Calculated properties

According to optB88-vdW//r²SCAN+rVV10, the reaction [C6H5N]H* + Mo(NtBu)2(NMe2)2 → [C6H5N]Mo(NtBu)2(NMe2)* + HNMe2 (Mo(NtBu)2(NMe2)2 = bis(tert-butylimido)bis(dimethylamido)molybdenum) at a full inhibitor layer of aniline (bound by aniline → C6H6N* + ½ H2; 2.7 per nm²), less one molecule per cell, on clean W(110) (1.48 nm² supercell) (remark: not checked against measurements) has an ETS relative to the separated reactants of -0.50 eV, an activation barrier from the adsorbed state of 0.85 eV, an adsorbed-product state energy with respect to the isolated reactants of -0.99 eV and a reaction energy between isolated reactants and isolated products of -1.53 eV.
At the transition-state theory on optB88-vdW//r²SCAN+rVV10 level, the reaction O-H* + Cu(dmap)2 → O-Cu(dmap)* + Hdmap (Cu(dmap)2 = bis(1-dimethylamino-2-propoxo)copper) at a full inhibitor layer of (dimethylamino)trimethylsilane (bound by SiMe3(NMe2) + H* → SiC3H9* + C2H7N; 0.7 per nm²) on methylated amorphous SiO₂ with 2.8 Si-CH₃/nm² and 1.4 OH/nm² (model of SiOCH) (cell footprint 1.45 nm², gas pressure set to 10 Pa) (remark: not checked against measurements; one patch of a glass that a learned potential made; the slab may have a lower form; with estimated vibrations) shows an Arrhenius Ea of the reaction from the adsorbed state at 250 °C of 0.59 eV, a log10 of the rate constant from the adsorbed state in s⁻¹ at 250 °C of 6.7, a decadic logarithm of the reverse reaction rate constant, k in s⁻¹, at 250 °C of 10.9, an Arrhenius-form activation energy for release of the gaseous product from the surface at 250 °C of 1.09 eV, a log10 k_des (k_des in s⁻¹) for the gaseous product at 250 °C of 8.8 and a base-10 logarithm of the reactive sticking coefficient, 250 °C of -3.9.
According to transition-state theory on r²SCAN+rVV10, the reaction C8H17S* → C8H16 + SH* at a full inhibitor layer of 1-octanethiol (bound by OctSH → C8H17S* + ½ H2; 5.7 per nm²) on clean Ru(0001) (1.57 nm² supercell) (remark: this method missed its lab check on layers' densities and losses; with estimated vibrations) has a forward Arrhenius activation energy at 250 °C of 1.55 eV, a log10 of the forward Arrhenius prefactor in s⁻¹ at 250 °C of 13.3, a 250 °C rate constant in the forward direction, as log10(k/s⁻¹) of -1.6, a decadic logarithm of the reverse reaction rate constant, k in s⁻¹, at 250 °C of 9.7, an Arrhenius-form activation energy for release of the gaseous product from the surface at 250 °C of 1.17 eV and a log10 A (s⁻¹) for desorption of the gaseous product at 250 °C of 18.3.
According to transition-state theory on r²SCAN+rVV10, the reaction GaMe3 → GaMe2* + Me* (GaMe3 = trimethylgallium) at a full inhibitor layer of butanethiol (bound by BuSH → C4H9S* + ½ H2; 5.6 per nm²), less one molecule per cell, on bare TiN(100) (1.78 nm² cell, gas at 10 Pa) (remark: not checked against measurements; from a constrained structure, not a true saddle; the inhibitors move aside, over an unknown barrier; the reference layer relaxed to a lower form; with estimated vibrations) has a log10 of the first-order pre-exponential factor for reaction of the adsorbed species in s⁻¹ at 250 °C of 10.6 and a log10 of the rate constant from the adsorbed state in s⁻¹ at 250 °C of 1.4.